HSE gives Cu4AuHf [No. 216] an average DOS within approximately ±0.2 eV of the Fermi level of 0.365 states/eV per atom.
HSE predicts that C13H11Br2N2Sb [No. 8] ((001)-plane biaxial strain: +0.8%) has an effective mass of electrons of 3.09 m_0.
HSE gives ordered Cs0.5Na0.5Br [No. 129] ((001)-plane biaxial strain: +1.5%) a computed bandgap energy of 5.08 eV.
SCAN predicts that Cd2HgSSe2 [No. 8] (remark: doubtful: it includes the strain energy of another functional's geometry) has a ΔH_f of -0.56 eV atom⁻¹.
v2-sregTM gives HfSn3S3Se5 [No. 156] a computed bandgap energy of 0.88 eV.
HSE06+D3(BJ) gives HfTiSn2S8 [P3m1] a computed bandgap energy of 1.37 eV.
HSE predicts that TlKCl2 [No. 166] has a ΔH_f of -1.56 eV atom⁻¹.
LAK predicts that Mn5FeC2 [Pmn21] (at 6 GPa) has an average DOS within approximately ±0.4 eV of the Fermi level of 1.072 states/eV per atom.
GGA-PBEsol gives ScAgHfS4 [Imma] (-3% uniaxial strain along [010], other dimensions held) an energy relative to the unstrained structure of 7.079 meV/atom and an applied uniaxial stress (σ > 0 for tension) of -3.569 GPa.
LAK gives Al2Ga2N3P [No. 160] ((0001)-plane biaxial strain: +1%) an average DOS within approximately ±0.2 eV of the Fermi level of 0.037 states/eV per atom.
HSE06@PBE predicts that InBN2 [No. 160] (in the unit cell of GaBN2) has a computed bandgap energy of 2.82 eV.
r2SCAN+SOC gives ZrLa4N5 [No. 87] an average DOS within approximately ±0.2 eV of the Fermi level of 0.195 states/eV per atom.